Computed values

Rb4Y3InO8 (#166) by r2SCAN → effective mass of electrons 0.38 m0
Mg2NbMoO6 (#146) by r2SCAN+U → effective mass of electrons 6.30 m0
Li2Ca2Si5O13 (#2) by r2SCAN → effective mass of electrons 0.54 m0
Ca3ZnO4 (P4/mmm) by r2SCAN → effective mass of electrons 0.43 m0
Mg3B7O13S (#120) by r2SCAN → effective mass of electrons 8.50 m0
CaCoN (#131) by r2SCAN → effective mass of electrons 0.28 m0
Fr2YbAgCl6 (#225) by r2SCAN+rVV10 → effective mass of electrons 7.00 m0
Hf2N2Se (#71) by r2SCAN → effective mass of electrons 0.52 m0